Calculated properties

According to RPBE//r2SCAN+rVV10, the etch step *Ga + *NH2 + HCl(g) → *Ga-Cl + NH3(g) (HCl turning NH2 into NH3; once the site has reacted with 1 HCl) on GaN(10-10) with each topmost Ga capped by one NH2 and each topmost N by one H (lateral cell size: 0.99 nm²) (remark: not checked against measurements; includes the relief of any strain from the step before; other bonds change too) has an overall reaction energy (isolated reactants to isolated products) of -0.59 eV.
At the HSE06 on r2SCAN geometries level, interstitially incorporated Rh in amorphous Na2Si2O5 (charge state q = +3, electron chemical potential at midgap, average over the cells' most stable sites) (remark: not checked against measurements; a learned potential made the glass) shows an E_sol vs. isolated Rh atom of -0.54 eV.
At the PBEsol on r2SCAN+rVV10 geometries level, a shorted FeCAP made of (001)-oriented Pca21 ZrO2 and Cu(111) electrodes (single-domain slab with 8 cation planes, fcc copper strained to fit it, atomically abrupt interfaces, polarization measured from the cubic fluorite structure) (remark: the same calculation in r2SCAN+rVV10 missed its lab check; includes any change in the interface's bonding) shows a Φn(P away from electrode) − Φn(P toward electrode) of -0.67 eV.
According to r2SCAN, Nb on Pb's site in Pb2ZrTiO6 in R3m (on the 3a site with 9 O neighbours at a mean 2.77 Å) has a minimum Nb–O interatomic distance in charge state +3 of 1.89 Å, a Nb dopant offset from the lattice site at q = +3 of 0.80 Å, a minimum Nb–O interatomic distance in charge state +2 of 1.99 Å, a Nb dopant offset from the lattice site at q = +2 of 0.81 Å, a minimum Nb–O interatomic distance in charge state +1 of 2.06 Å and a Nb dopant offset from the lattice site at q = +1 of 0.98 Å.
At the rev-vdW-DF2 level, the transformation of surface-bound Hf(NH3)F2 into surface-bound Hf(NH2)(HF)F on the hafnium/nitrogen-terminated (100) face of HfN (remark: this method missed its lab check; the path's real top is probably higher; probably too high; only an estimate, as no saddle converged) shows an energy barrier for the surface reaction from the adsorbed initial state of 2.59 eV.
At the r2SCAN level, substitutional Al on W sites at the (112)[1-10] symmetric tilt grain boundary of C11b-WSi2 (W-site substitution at the loosest site, GB area per solute 0.82 nm²) (remark: not checked against measurements) shows a ΔE_seg from a substitutional site in bulk WSi2 (negative = attractive) of -1.36 eV.
According to PBEsol, perovskite SrHfO3 with 1 Zn for Hf and 2 La for Sr in 8 formula units (lowest arrangement found, stress-free, space group P1, pseudocubic axes a ≤ b ≤ c) (remark: the same calculation in PBEsol on the r2SCAN+rVV10 structure missed its lab check) has a clamped-ion permittivity ε∞,a of 4.52, a high-frequency dielectric constant along b of 4.58 and a c-axis electronic dielectric constant of 4.57.
According to optB88-vdW//rev-vdW-DF2, the reaction TaCp2(NH)* → TaCp2N* + H* on N-terminated ε-TaN(10-11) (remark: this method puts whole depositions too far uphill; an adsorbate's ring lies on the surface, and has nearly left its metal) has a reaction energy for separately adsorbed reactants and products of -0.67 eV.
According to HSE06 on r2SCAN geometries, a Ga atom (bonded to 4 O at 1.81 to 1.87 Å) (the 2nd highest in coupling of 3 such) in amorphous Ga-Zn-O with Ga:Zn = 1:1 (defect-free quenched configuration #8) (remark: such values missed their lab check; a learned potential made the glass) has a gallium-71 quadrupolar coupling C_Q of 10.5 MHz.
According to HSE06 on r2SCAN geometries, AlP (F-43m) with S on 3.12% of the P sites (7.6×10²⁰ cm⁻³) (periodic array of neutral dopants, at the undoped r2SCAN lattice, no spin-orbit coupling) (remark: this method missed its lab check) has a Fermi level with the valence band maximum set to zero of 2.631 eV, a m*_opt (electrons) of 0.404 m_0 and an ωp (unscreened) of 1.61 eV.
According to HSE06 on r2SCAN geometries, an O atom (bonded to 1 Ga and 2 Zn; to 1 In, 1 Ga and 2 Zn without the defect; 2.88 Å from the defect) at an O vacancy with one H 4.3 Å away (charge -1; as H on metal; the missing O was bonded to 2 In and 2 Zn; the metals nearest to the vacant site are In at 1.7 Å, Zn at 1.9 Å, Zn at 2.0 Å, Zn at 2.6 Å and Zn at 3.3 Å) in amorphous mixed oxide of indium, gallium and zinc in the atomic proportions 1:1:2 (remark: such values missed their lab check; a learned potential made the glass; it may ionize in a larger cell; metals trap two of the electrons, and in HSE06 such forms are almost never as stable as charge +1; includes a lasting rearrangement of the glass) has a ¹⁷O quadrupolar coupling constant C_Q of -3.87 MHz.
At the rev-vdW-DF2 level, gaseous Zn2(C9H20N3)2(hmds)2 (C9H20N3 has SMILES CCN(CC)C(=[N-])N(CC)CC) (derived from the crystal (space group P-1, 2 formula units per primitive cell)) shows a molecular dipole moment of 1.72 D and a mean Zn–N bond distance of 1.948 Å.
At the RPBE ΔSCF on r2SCAN+rVV10 geometries level, a Cl atom (bonded to Mo; one of 3 alike) of intact adsorbed MoOCl4 on Mo(110) slab with a p(2×1) array of O adatoms in threefold-coordinated hollows (½ monolayer) (adsorbed at a surface density of 0.89 × 10¹⁴ per cm²) (remark: its lab check passed, but had no case like this; partly dissociated, with a bond stretched by over 18%; at best metastable, as a reacted form is lower) shows a BE(Cl 2p3/2) relative to the Fermi edge with single-line experimental calibration of 197.73 eV.
At the r2SCAN+rVV10//rev-vdW-DF2 level, the reaction IrCp(CO)2* → IrCp(CO)* + CO* on Ir(111) precovered with 1.2 (Cp) per nm² (periodic surface cell of 1.61 square nanometres) (remark: the same calculation in rev-vdW-DF2 missed its lab check on clean surfaces' barriers; it binds differently on the clean surface) shows a change in apparent activation energy relative to the clean surface, both measured from the gas phase of 0.37 eV.
At the r2SCAN level, the Ag interstitial in ZrC in Fm-3m (remark: not checked against measurements; it pushes an atom of C off its site) shows a solution energy of Ag relative to bulk Ag of 7.25 eV.
At the RPBE on r2SCAN geometries level, the recoil ejection of Cl from the surface of clean Cu(110) surface after addition of 11.2 Cl/nm² (momentum imparted along the outward normal to the topmost atom, Cl, held to the surface by 2 Cl-Cu bonds, 0.72 nm² surface cell at 0 K) (remark: the same calculation in r2SCAN missed its lab check on differences between elements' cohesive energies) shows an unrelaxed removal energy of neutral Cl (all atoms fixed) of 3.00 eV.
At the HSE06 level, substitutional In complexed with the Cr interstitial in Si (charge +1, spin 2, about Cs symmetry, nucleus: Si with 4 Si at 2.32 to 2.42 Å and 1 Cr at 2.52 Å, 2.52 Å from the atom with the most spin, mean of 2 alike) (remark: the isotropic part lacks core polarization) shows a ²⁹Si HFC Axx (principal value of smallest magnitude) of 5.88 MHz, an intermediate-magnitude principal value of the ²⁹Si hyperfine tensor of 7.40 MHz and a largest-magnitude principal value of the ²⁹Si hyperfine tensor of 9.61 MHz.
According to r2SCAN+rVV10, the reaction Al-N + HCl → Al-Cl + H-N of one molecule with one Al-N bond in amorphous Al3O3N (at one 1.89 Å bond picked as typical, with the attacked Al bonded to 2 O and 2 N, and the leaving N to 4 Al at angles of 95°, 105° and 127° to the bond) (remark: a learned potential made the glass; other bonds change too; the molecule falls apart with no barrier) has a ZPVE contribution to the reaction energy ΔEr (w.r.t. the gas-phase reactant and guest-free glass) of 0.20 eV.
According to r2SCAN+rVV10, AlN (wurtzite), Sr content 4.17% and Zr content 4.17% of cation sites (zero stress, single Al44Sr2Zr2N48 SQS, lowest-energy unconstrained switching path found, 48 f.u. reversed) has a transition-state cell volume normalised by the number of cation sites of 22.15 Å³, a lattice parameter ratio c/a of the transition-state structure of 1.601 and a computed VBM–CBM gap (at the transition state) of 3.11 eV.
According to r2SCAN molecular dynamics, the recoil ejection of H2O from the surface of amorphous HfO2 with 6.7 OH per nm², then modified (added HF: 6.7 per nm²) (E_recoil = 1.017 eV applied to H2O as a whole along the outward surface normal, no covalent bond to the surface, H outermost, 1.19 nm² surface cell, 0 K, one trajectory) (remark: may be off, as the trajectory didn't conserve energy well; a learned potential made the glass) has a magnetic moment summed over the atomic spheres of the H2O at 16.3 fs of 0.00 μ_B, a magnetic moment summed over the atomic spheres of the H2O at 34.3 fs of 0.00 μ_B, a magnetic moment summed over the atomic spheres of the H2O at 56.8 fs of 0.00 μ_B, a magnetic moment summed over the atomic spheres of the H2O at 82.3 fs of 0.00 μ_B and a magnetic moment summed over the atomic spheres of the H2O at 112.3 fs of 0.00 μ_B.
According to r2SCAN, substitutional Cd in Zr in P63/mmc has a magnetic moment on the Cd atom of 0 μ_B, a relaxation volume of -4.3 Å³ and a closest Cd-Zr contact of 3.17 Å.
According to r2SCAN on PBEsol geometries, Co randomly substituted for Al in Al in Fm-3m (2.9 for every 100 sites of the host lattice, starting from ferromagnetic order) (remark: this functional tends to overestimate metals' moments) has an electronic density of states at the Fermi energy, N(EF) of 0.36 states/(eV atom).
According to r2SCAN+rVV10, a short-circuited Rh(111)/wurtzite Zn0.67Mg0.33O(0001)/Rh(111) capacitor (single-domain film of 8 cation layers, minority cations ordered in zigzag chains, sharp interfaces, fcc Rh electrodes strained to the film lattice) (remark: this method missed its lab check; a band edge is near the Fermi level in r2SCAN+rVV10, so carriers may spill into the film; includes any change in the interface's bonding) has a Φn(P away from electrode) − Φn(P toward electrode) of -0.56 eV and an effective screening length λ_eff of -0.029 Å.
According to r2SCAN, O_i near the a-HfO2/a-Al2O3 interface (interface 1, depth 1.8 Å into a-HfO2, CN(Al) = 2 and CN(O) = 1 for charge +2, CN(Al) = 4 for charge -2) (remark: one site in one model; the defect moves or rebonds away from this site; not converged with the cell's size; its depth differs with its charge; the same calculation in HSE06 missed its lab check) has a spacing of the (q/q−1) and (q+1/q) charge transition levels, U_eff = ε(q/q−1) − ε(q+1/q), at q = 0 of 1.37 eV and a spacing of the (q/q−1) and (q+1/q) charge transition levels, U_eff = ε(q/q−1) − ε(q+1/q), at q = -1 of -0.54 eV.